DFT-PBEsol predicts that the band of the torsion of OH bonded to Si (one mode per cell) at the reacting site after the step O-Ru(C5H5)* + H2O + H2O → O-Ru(OH)* + CpH + H2O (earlier: RuCp2 binds at O-H and loses Cp as CpH) on OH-terminated α-cristobalite SiO2(101) with 4.9 single Si-OH groups per nm² (1.6 nm² surface cell) (remark: such values missed their lab check in r2SCAN+rVV10; the product may have lower forms) has a ν̃_harm of 898 1/cm.